DFT results

Compound; Symmetry; System; Method; Remark; Substitution energy [eV]
MgMoN2; P63/mmc; W substituting for Mo, 1 in 8; r2SCAN-L; -; -0.02
stannite ZnCu₂GeTe₄; -; vanadium-for-zinc substitution, on 1 of 5 sublattice sites; PBEsol; doubtful; 1.30
TiO2(B); C2/m; Zr substituting for Ti (6-fold site), 1 in 12; LDA; doubtful: it includes the strain energy of another functional's geometry; -0.74
IrIn3; P42/mnm; Ag substituting for In (8-fold site), 1 in 24; BEEF-vdW; doubtful: it includes the strain energy of another functional's geometry; -0.09
tetragonal barium peroxide; -; boron-for-oxygen substitution (BO), on 1 of 16 sublattice sites; r2SCAN+rVV10; -; 3.20
Pt5GaP; P4/mmm; Pb substituting for Ga, 1 in 4; r2SCAN+SOC; doubtful: it includes the strain energy of another functional's geometry; 1.93
cubic In₅CaO₈; F4̄3m, No. 216; zinc-for-indium substitution (ZnIn) (4-fold site), on 1 of 20 sublattice sites; LDA; doubtful: it includes the strain energy of another functional's geometry; -0.49
Pd3Au4Bi; I4/mmm; Ag substituting for Pd (next to 8 Au and 4 Pd), 1 in 15; PBEsol; -; 0.04
tetragonal IrCs₃O₄; I4/mmm, No. 139; sulfur-for-oxygen substitution (SO), on 1 of 16 sublattice sites; PBEsol; -; 1.85
A15 InNb₃; -; molybdenum-for-niobium substitution (MoNb), on 1 of 24 sublattice sites; r2SCAN+rVV10; -; 0.19
monoclinic In₈SeS₇; Pm, No. 6; bromine-for-sulfur substitution (BrS) (site 1 of 7), on 1 of 14 sublattice sites; HSE06; doubtful: it includes the strain energy of another functional's geometry; 1.20
monoclinic Rh₂YLaGe₄; C2/m, No. 12; lead-for-germanium substitution (PbGe) (site 2 of 3), on 1 of 16 sublattice sites; vdW-DF3-opt2; doubtful: it includes the strain energy of another functional's geometry; 1.23
cubic MgCa₃N; Pm3̄m, No. 221; bismuth-for-magnesium substitution (BiMg), on 1 of 8 sublattice sites; MACE-MPA-0 (machine-learned potential); -; -2.58
orthorhombic GaBNP; Pmc2₁, No. 26; aluminum-for-boron substitution (AlB), on 1 of 8 sublattice sites; r²SCAN; -; -1.00
trigonal ScMgSe₂; P3̄m1, No. 164; chlorine-for-selenium substitution (ClSe) (next to 3 Mg and 3 Sc), on 1 of 18 sublattice sites; r2SCAN+D3(BJ)-ATM+SOC; doubtful: it includes the strain energy of another functional's geometry; 1.04
orthorhombic Cu₃AsS₂Se₂; Fmm2, No. 42; phosphorus-for-arsenic substitution (PAs), on 1 of 4 sublattice sites; LDA; doubtful: it includes the strain energy of another functional's geometry; -0.31
θ-manganese mononitride; -; cobalt-for-manganese substitution (CoMn), on 1 of 16 sublattice sites; BEEF-vdW; doubtful: it includes the strain energy of another functional's geometry; 1.34
AlB2-type yttrium diboride; -; chromium-for-yttrium substitution (CrY), on 1 of 8 sublattice sites; r²SCAN; -; 1.59
rhombohedral AgPd₄Sc₃; R3̄m, No. 166; cobalt-for-palladium substitution (CoPd) (next to 3 Ag, 6 Pd and 5 Sc), on 1 of 16 sublattice sites; r²SCAN; -; 1.79
monoclinic Ni₅Fe₃Mn₄; Cm, No. 8; palladium-for-nickel substitution (PdNi) (site 5 of 5), on 1 of 15 sublattice sites; r2SCAN+rVV10; "not the ground state; doubtful: it includes the strain energy of another functional's geometry"; -0.01
Ba3InSe4Br; Fmmm; I substituting for Br, 1 in 4; r²SCAN; -; 0.86
delafossite AgInO2; R-3m; Tl substituting for In, 1 in 7; LDA; doubtful: it includes the strain energy of another functional's geometry; 2.58
tetragonal Co₂Ti₂Y; I4/mmm, No. 139; copper-for-cobalt substitution (CuCo), on 1 of 10 sublattice sites; r²SCAN; -; 0.38
monoclinic Al₅Mo; C2/c, No. 15; silver-for-aluminum substitution (AgAl) (next to 10 Al and 2 Mo), on 1 of 30 sublattice sites; PBEsol; -; 0.23